DFT results

Within rVV10, a nanosheet of triclinic NiV2F12 [P-1] (2 monolayers) is found to have a largest spin moment on one atom of 1.682 μB.